First-principles data

With MACE-MPA-0 (machine-learned potential), we obtain for Sr2Au2Bi [Cmmm, no. 65] an atomic volume of 29.3 Å^3/atom.

With PBEsol, we obtain for In2B3N5 [I-4m2] a lowest zone-center optical phonon frequency (negative if imaginary) of 35.80 cm⁻¹.

With HSE06+D3, we obtain for N [P42/mnm] (at 4 GPa) (remark: doubtful: two programs disagree under rVV10) a lattice constant a of 3.536 Å, a shortest N–X distance (X in the first shell) of 1.100 Å, a longest N bond length in the first coordination shell of 1.100 Å and a ΔV/V0 of -29.43 %.

Calculations on CaNi2Sb2 [C2/m, no. 12] with PBEsol yield a ΔHf of -0.52 eV atom⁻¹.

Calculations on HfSn3S4Se2Te2 [Cm, no. 8] (biaxial ε∥ = -2.4%, (001) plane) with r2SCAN+D3(BJ) yield a lattice constant a of 12.33 Å, a cell length b of 7.379 Å, a cell length c of 9.102 Å, a density of 5.855 g cm⁻³, an average nearest-neighbour interatomic distance of 2.612 Å and a shortest Sn–X distance (X in the first shell) of 2.589 Å.

With MACE-MPA-0 (machine-learned potential), we obtain for ZrRuCoMg [F-43m, no. 216] (remark: without LO-TO splitting) a top zone-centre optical mode of 304 cm⁻¹.

Calculations on Mg2ZnGeO4 [C2/m, no. 12] with LDA yield a calculated band gap of 2.07 eV.

With HSE06+D3, we obtain for C6H12Cl2HgN4Te3 [P-1, no. 2] an atomic volume of 14.3 Å^3/atom.

With r2SCAN, we obtain for Ga4SiC4 [P63mc, no. 186] an effective mass of electrons of 0.29 m₀.

Calculations on K4NiPdS4 [C2/m] (-3.6% biaxial strain in the (001) plane, other dimensions held) with PBEsol yield an E(ε) − E(0) of 16.54 meV/atom and an average in-plane stress (σxx + σyy)/2 (tensile > 0) of -3.393 GPa.

With HSE06, we obtain for Ta2Si2CGe3 [Cmm2] a calculated band gap of 0.00 eV.

With r2SCAN+D3(BJ), we obtain for TaSn3S8 [P-3m1, no. 164] an average DOS within approximately ±0.4 eV of the Fermi level of 0.172 states/eV per atom.